First-principles data

Formula; System; Theory; Remark; Net Bader charge on the adsorbate [e]; Vacuum level shift on adsorption [eV]; Magnitude of the adsorbate's Hirshfeld spin moment [μB]
NH2 on pristine hexagonal wurtzite ZnO(10-10); adsorbed without dissociation, 0.75/nm²; r2SCAN+rVV10; "a self-trapped state could be lower; the gap nearly closes, so it's sensitive to the cell and method"; -0.50; -0.17; 0.00